r2SCAN meta-GGA predicts that orthorhombic V2FeRh3 [Cmmm, orthorhombic] has a V 3d orbital occupancy per atom of 3.8, a centroid of the occupied V 3d PDOS (E_F = 0) of -2.29 eV, a Fe 3d orbital occupancy per atom of 6.5, a centroid of the occupied Fe 3d PDOS (E_F = 0) of -3.22 eV, a Rh 4d orbital occupancy per atom of 8.3 and a centroid of the occupied Rh 4d PDOS (E_F = 0) of -3.19 eV.
r2SCAN+rVV10 gives La3SnO [Imm2] a mean net atomic charge of La from Bader analysis of 1.10 e, a mean net atomic charge of Sn from Bader analysis of -1.88 e and a mean net atomic charge of O from Bader analysis of -1.43 e.
r2SCAN meta-GGA predicts that orthorhombic Sc6Pd5Au [Cmmm, orthorhombic] has an abs. cross section per particle volume (small sphere in water, 400–700 nm) of 31 μm²/μm³ and an abs. cross section per particle volume (small sphere in water, 700–1350 nm) of 6.6 μm²/μm³.
r2SCAN meta-GGA predicts that V6PtGa5 [Immm] has a magnetic moment of 0.00 μB/atom.